Simulation summary

Fe2Ni2Ir in C2/m by r²SCAN => density 11.61 g/cm³, energy above competing phases 76 meV/atom, cohesive energy 5.23 eV/atom, states at Fermi level 0.56 per eV per atom
Y9C in R-3m by r²SCAN => density 4.39 g/cm³, energy above competing phases 16 meV/atom, cohesive energy 4.58 eV/atom, states at Fermi level 0.44 per eV per atom
cubic thallium hexafluorosilicate in Fm-3m by r2SCAN+rVV10 => density 6.31 g/cm³, energy above competing phases 7 meV/atom, cohesive energy 4.51 eV/atom [measured: density 5.72 g/cm³]
MgIr2Si4O12 in P-1 by r2SCAN+rVV10 => density 5.25 g/cm³, energy above competing phases 152 meV/atom, cohesive energy 6.06 eV/atom